With r2SCAN+U+rVV10, we obtain for Rb2WCl6 (#139) a calculated electronic band gap of 1.64 eV.